- ThPd2 (space group Cmcm): DFT-r2SCAN magnetization M 0.00 μ_B/atom
- surface of Si–CH$_{2}$–Si dimers terminated by F (left) and CH$_{3}$ (right), strained by +1 percent: Quantum ESPRESSO (PBE, equivalent core) Si 2p core-level shift of the left atom 1.25 eV, Si 2p XPS shift of the right-hand atom 0.56 eV
- Nb4CuSn2Si (space group I4/mcm): DFT-r2SCAN ρ 8.37 g/cm³, energy above the convex hull of competing phases -26 meV per atom, cohesive energy 5.48 eV atom⁻¹, Fermi-level density of states 0.32 per eV per atom
- Ac$_{2}$TlIn (space group Pm-3m, No. 221): r²SCAN+rVV10 ΔH$_{f}$ -0.52 eV atom⁻¹
- RbAg$_{2}$AsS$_{4}$ (space group I222, No. 23): r²SCAN+rVV10 magnetization M 0.00 μ_B/atom
- Pt$_{2}$In$_{3}$ (space group P6$_{3}$/mmc, No. 194): DFT-r2SCAN magnetization M 0.00 μ_B/atom
- (Zn, Ag)-codoped CuGaSe$_{2}$ (10^16 and 10^20.7 cm⁻³, respectively) annealed at 400 °C following growth at 950 °C with anion share 1, copper share 1 and a hydrogen partial pressure of 10^−2 bar: our DFT code (r²SCAN) acceptor ionisation energy 0.0408 eV
- ZrNbGe (space group Pnma): DFT-r2SCAN magnetization M 0.00 μ_B/atom
- sodium-doped ZnSe with a dopant concentration of 10^20.7 cm⁻³, annealed at 500 °C after growth at 1000 °C, an anion share of 1 and a hydrogen partial pressure of 10^−1 bar: VASP (PBEsol with hybrid band edges) acceptor ionisation energy 0.0820 eV, solute supersaturation Δμ 0.427 eV
- Ba$_{4}$Ca$_{2}$Al$_{9}$ (space group R-3m, No. 166): DFT-r2SCAN ρ 3.52 g/cm³, energy above the convex hull of competing phases 19 meV per atom, cohesive energy 3.28 eV atom⁻¹, Fermi-level density of states 0.55 per eV per atom
- 2H-molybdenum diselenide: optB86b-vdW ρ 6.85 g/cm³, energy above the convex hull of competing phases -268 meV per atom; vs expt.: density = 6.9 g/cm³ (2H)
- GdCoP$_{2}$ (space group P4/nmm, No. 129), (0 0 1) face: learned potential, on a structure that it relaxed and DFT didn't MLIP adsorption energy of C (MLIP-relaxed structure, no DFT relaxation) 3.39 eV, ML-potential ΔE$_{ads}$(CH$_{3}$) on the ML-relaxed, not DFT-relaxed, structure 1.36 eV, MLIP adsorption energy of C relative to that of CH$_{3}$ (MLIP-relaxed structure, no DFT relaxation) 2.03 eV